amorphous Si3N4 with 4.3 NH2 and 4.3 NH per nm², carrying the product of Ru(PhEt)(Et-chd) → Ru(PhEt)* + Et-chd, reaction Ru(PhEt)* + H2 → Ru(H2)* + PhEt (with the co-reactant's H-H bond parted), 1.16 nm² cell; rev-vdW-DF2//r2SCAN+rVV10 (remark: not checked against measurements; its edge-sharing tetrahedra may be unusually reactive; one patch of a glass that a learned potential made; the precursor's own reaction is doubtful; the reference surface relaxed to a lower form; the slab has a lower form; the surface rearranged as it relaxed); reaction energy (from the separated reactants to the separated products): 0.20 eV
TiN(111) with θ(O) = 1 at the next N sites and θ(H) = 1/3 on top of the O, reaction O-H* + CoCp(CO)2 → O-Co(CO)2* + CpH (CoCp(CO)2 = dicarbonyl(cyclopentadienyl)cobalt), 0.93 nm² cell; optB88-vdW//r2SCAN+rVV10 (remark: not checked against measurements); reaction energy (from the separated reactants to the separated products): 0.83 eV
OH-terminated a-MoO3 (4.1 OH/nm²) as a model for molybdenum native oxide, reaction Mo(PhEt)2 → C16H19Mo* + H* (by C-H scission; Mo(PhEt)2 = bis(ethylbenzene)molybdenum), 1.46 nm² cell; optB88-vdW//r2SCAN+rVV10 (remark: not checked against measurements; one patch of a glass that a learned potential made); reaction energy (from the separated reactants to the adsorbed products): -1.11 eV
amorphous Al2O3 with 7.2 OH/nm², reaction C8H11O2Si* + H* → C6H6 + C2H6O2Si* at a full inhibitor layer of trimethoxy(phenyl)silane (bound by SiPh(OMe)3 + H* → SiC8H11O2* + CH4O; 1.8 per nm²), 1.11 nm² cell; HSE06-D3(BJ)//r2SCAN+rVV10 (remark: r2SCAN+rVV10 missed its lab check on layers' densities and losses; one patch of a glass that a learned potential made; the gaseous product is hardly bound there; the slab has a lower form); reaction energy (to the adsorbed products): 1.58 eV